Simulation summary

Q: What does r2SCAN ΔSCF give for a La atom occupying a Zr lattice site neighboring a La atom occupying a Hf lattice site (LaZr–LaHf) in HfZrO4 in Pc, monoclinic (polar orthorhombic phase, Hf and Zr in alternate (001) planes, charge 0, atom: O with 1 O at 1.50 Å, 2 Hf at 2.21 to 2.27 Å and 1 Zr at 2.40 Å, 4.5 Å from the defect) (remark: such values missed their lab check)?
A: The initial-state contribution to the O 1s core-level shift relative to the same site in the perfect crystal is 3.13 eV.